DFT results

crystal; symmetry; system; functional; average distance between the defect Mg atom and 3 neighboring C atoms [angstrom]
4H-SiC; P63mc; Mg on Si's site next to Si on C's site, 4H polytype, charge 0, C3v symmetry; PBEsol at r²SCAN's lattice; 2.022